Computed values

formula	symmetry	system	method	remark	result
V4AlSe8	F-43m	(001) surface plane, 5.0 Å thick	DFT-HSE06	doubtful: the cells may be in different spin or electronic states, so their differences needn't come from the stated change	calculated band gap 1.33 eV
MnSbTe	P2_1/c	-	DFT-r2SCAN	-	net magnetic moment 0.67 μB/atom